DFT results

orthorhombic strontium platinum germanide Sr<sub>4</sub>Pt<sub>3</sub>Ge (space group #25) | r2SCAN meta-GGA | L* 71 | redness (a*) -4 | CIELAB b* 1 | metric chroma C*<sub>ab</sub> 4
Mg6Ga10Al (space group P-31m) | r2SCAN meta-GGA | L* 94 | redness (a*) 0.00 | CIELAB b* 0.00 | metric chroma C*<sub>ab</sub> 1
hexagonal Y-Ni-Cu compound YNi<sub>4</sub>Cu (space group #187) | r2SCAN meta-GGA | L* 83 | redness (a*) 0.00 | CIELAB b* 5 | metric chroma C*<sub>ab</sub> 5
monoclinic Ca-Rh-Al compound Ca<sub>2</sub>Rh<sub>2</sub>Al<sub>3</sub> (space group #12) | r2SCAN meta-GGA | L* 75 | redness (a*) -1 | CIELAB b* 0.00 | metric chroma C*<sub>ab</sub> 1
BaNi2Ge (space group Pmmn) | r2SCAN meta-GGA | L* 76 | redness (a*) 2 | CIELAB b* 6 | metric chroma C*<sub>ab</sub> 6
orthorhombic yttrium platinum germanide Y<sub>3</sub>Pt<sub>7</sub>Ge<sub>2</sub> (space group #65) | r2SCAN meta-GGA | L* 76 | redness (a*) 5 | CIELAB b* 1 | metric chroma C*<sub>ab</sub> 5
LaCoAl4Si2 (space group P4/mmm) | r2SCAN meta-GGA | L* 78 | redness (a*) -1 | CIELAB b* 0.00 | metric chroma C*<sub>ab</sub> 1
Tb4RhIn (space group F-43m) | r2SCAN meta-GGA | L* 76 | redness (a*) -3 | CIELAB b* -5 | metric chroma C*<sub>ab</sub> 6
tetragonal Ir-V-Ga compound Ir<sub>2</sub>VGa (space group #139) | r2SCAN meta-GGA | L* 80 | redness (a*) 0.00 | CIELAB b* -4 | metric chroma C*<sub>ab</sub> 4
cubic Mg-Ga compound Mg<sub>23</sub>Ga<sub>6</sub> (space group #225) | r2SCAN meta-GGA | L* 91 | redness (a*) 0.00 | CIELAB b* 0.00 | metric chroma C*<sub>ab</sub> 1
orthorhombic yttrium silver silicide Y<sub>2</sub>Ag<sub>2</sub>Si<sub>3</sub> (space group #63) | r2SCAN meta-GGA | L* 76 | redness (a*) 0.00 | CIELAB b* 3 | metric chroma C*<sub>ab</sub> 3
tetragonal strontium magnesium palladium silicide SrMgPdSi<sub>2</sub> (space group #119) | r2SCAN meta-GGA | L* 70 | redness (a*) -1 | CIELAB b* -3 | metric chroma C*<sub>ab</sub> 3
orthorhombic AuSb<sub>2</sub>As (space group #25) | r2SCAN meta-GGA | L* 91 | redness (a*) -2 | CIELAB b* 0.00 | metric chroma C*<sub>ab</sub> 2
orthorhombic Ba-Au-Bi compound Ba<sub>2</sub>Au<sub>2</sub>Bi (space group #71) | r2SCAN+rVV10 | L* 76 | redness (a*) -2 | CIELAB b* -2 | metric chroma C*<sub>ab</sub> 3
rhombohedral La-Y-Al compound LaY<sub>4</sub>Al<sub>2</sub> (space group #166) | r2SCAN meta-GGA | L* 81 | redness (a*) -1 | CIELAB b* 3 | metric chroma C*<sub>ab</sub> 3
tetragonal Mg-Ti-Ga compound Mg<sub>2</sub>TiGa (space group #123) | r2SCAN meta-GGA | L* 80 | redness (a*) -5 | CIELAB b* 9 | metric chroma C*<sub>ab</sub> 10
cubic Ca-Zn-In compound CaZn<sub>2</sub>In (space group #225) | r2SCAN meta-GGA | L* 89 | redness (a*) -1 | CIELAB b* 11 | metric chroma C*<sub>ab</sub> 11
Sc3RhGa3Si2 (space group P-62m) | r2SCAN meta-GGA | L* 75 | redness (a*) 6 | CIELAB b* -5 | metric chroma C*<sub>ab</sub> 8
ZrRhGa (space group P63/mmc) | r2SCAN meta-GGA | L* 77 | redness (a*) 0.00 | CIELAB b* 3 | metric chroma C*<sub>ab</sub> 3
tetragonal Ba-Mg-Ag compound Ba<sub>5</sub>Mg<sub>4</sub>Ag<sub>4</sub> (space group #87) | r2SCAN meta-GGA | L* 84 | redness (a*) -2 | CIELAB b* 5 | metric chroma C*<sub>ab</sub> 5
tetragonal Ca-Ni-In-Sn compound Ca<sub>2</sub>Ni<sub>4</sub>InSn<sub>3</sub> (space group #115) | r2SCAN meta-GGA | L* 79 | redness (a*) 2 | CIELAB b* 11 | metric chroma C*<sub>ab</sub> 12
tetragonal Sr-Pd-Ga-Bi compound Sr<sub>2</sub>Pd<sub>4</sub>Ga<sub>3</sub>Bi (space group #115) | r2SCAN meta-GGA | L* 86 | redness (a*) -1 | CIELAB b* 15 | metric chroma C*<sub>ab</sub> 15
rhombohedral Sc-Pt-Al compound ScPt<sub>4</sub>Al<sub>3</sub> (space group #166) | r2SCAN meta-GGA | L* 82 | redness (a*) 0.00 | CIELAB b* 11 | metric chroma C*<sub>ab</sub> 11
CuAg4Au4 (space group I4/mmm) | r2SCAN meta-GGA | L* 90 | redness (a*) 3 | CIELAB b* 24 | metric chroma C*<sub>ab</sub> 24
tetragonal Ba-Pd-Zn compound BaPd<sub>2</sub>Zn<sub>9</sub> (space group #141) | r2SCAN meta-GGA | L* 85 | redness (a*) 0.00 | CIELAB b* 5 | metric chroma C*<sub>ab</sub> 5
CaCu5-type Fe<sub>5</sub>Gd (space group #191) | r2SCAN meta-GGA | L* 78 | redness (a*) 1 | CIELAB b* 1 | metric chroma C*<sub>ab</sub> 1
rhombohedral sodium titanium selenide NaTiSe<sub>2</sub> (space group #166) | r2SCAN meta-GGA | L* 58 | redness (a*) -2 | CIELAB b* -3 | metric chroma C*<sub>ab</sub> 4
orthorhombic Ag-Au-Al compound Ag<sub>2</sub>Au<sub>4</sub>Al (space group #65) | r2SCAN meta-GGA | L* 92 | redness (a*) -3 | CIELAB b* 7 | metric chroma C*<sub>ab</sub> 8
monoclinic Ti<sub>4</sub>PS<sub>5</sub> (space group #12) | r2SCAN meta-GGA | L* 67 | redness (a*) -1 | CIELAB b* 2 | metric chroma C*<sub>ab</sub> 2
orthorhombic Hf-Mo-Al compound HfMoAl (space group #38) | r2SCAN meta-GGA | L* 81 | redness (a*) 1 | CIELAB b* 2 | metric chroma C*<sub>ab</sub> 3
hexagonal Rh<sub>6</sub>CaGeAs<sub>3</sub> (space group #187) | r2SCAN meta-GGA | L* 77 | redness (a*) 1 | CIELAB b* -2 | metric chroma C*<sub>ab</sub> 3
rhombohedral Sc-Pd-Sn compound Sc<sub>2</sub>Pd<sub>2</sub>Sn (space group #166) | r2SCAN meta-GGA | L* 75 | redness (a*) 4 | CIELAB b* 0.00 | metric chroma C*<sub>ab</sub> 4